Simulation summary

| formula | space group | case | theory | remark | result |
|---|---|---|---|---|---|
| orthorhombic Y2MnFe3Al4C2 | Fmmm, #69 | - | PET-OMat-S (machine-learned potential) | - | bulk modulus 146 GPa |
| Cr3Si-type V3As | - | - | BEEF-vdW | - | formation energy -0.4 eV per atom |
| monoclinic AlNb2Mo2W | Cm, #8 | - | GGA-PBEsol | - | longitudinal speed of sound in a polycrystal 5.569 km/s; transverse speed of sound in a polycrystal 2.683 km/s; elastic Debye temperature 356.7 K |
| RbCs4F5 | C2/m | - | GGA-PBEsol | - | mean electronic relative permittivity 2.377; long-wavelength refractive index (mean over directions) 1.542 |
| rhombohedral TaZr3Mo3Al | R3, #146 | - | SCAN | - | density of states within about 0.2 eV of the Fermi level 0.947 states/eV per atom |
| LaAsS2 | Cm | - | r²SCAN | doubtful | mean electronic relative permittivity 6.262; long-wavelength refractive index (mean over directions) 2.502 |
| orthorhombic ordered PbS0.5Te0.5 | Pmn21, #31 | - | r2SCAN+rVV10 | - | lowest optical phonon at the zone centre (negative if imaginary) 24.19 cm⁻¹ |
| CuIn2AsSe2 | I-4m2 | -1.5% biaxial strain in the (001) plane | MACE-MPA-0 (machine-learned potential) | - | volume 27 Å³ per atom |
| trigonal GaB3As3Sb | P3m1, #156 | - | HSE06 | - | volume 17 Å³ per atom |
| tetragonal NiPt5Fe2 | I4/mmm, #139 | - | GGA-PBEsol | - | density of states within about 0.4 eV of the Fermi level 1.041 states/eV per atom; spin polarisation near the Fermi level -48.48 %; shear modulus (Hill average) 103.5 GPa; Young's modulus (Hill average) 272.6 GPa; highest zone-centre vibration of the computed cell 232.8 cm⁻¹; largest spin moment on one atom 3.196 μB |
| WAlS4 | Cmmm | +5.4% shear strain between [100] and [001] | r²SCAN | without LO-TO splitting | highest zone-center phonon 471 cm⁻¹ |
| orthorhombic WV3C4 | Pmm2, #25 | - | GGA-PBEsol | doubtful | phonon-limited resistivity at 300 K 55 μΩ cm |
| orthorhombic InGa2NAs2 | Imm2, #44 | +1.12% [100]/[001] shear strain | r²SCAN | without LO-TO splitting | highest zone-center phonon 444 cm⁻¹ |
| monoclinic GeInF5 | C2/c, #15 | - | GGA-PBEsol | doubtful: it relaxed to a cell whose proportions differ from the given one's by over 8% | calculated smallest direct gap 3.203 eV |
| rhombohedral AgLiSn2Br6 | R3, #146 | - | GGA-PBEsol | without LO-TO splitting | highest zone-center phonon 216 cm⁻¹ |
| tetragonal CaZr2Ni2 | I4/mmm, #139 | - | HISS | - | bulk modulus 90 GPa |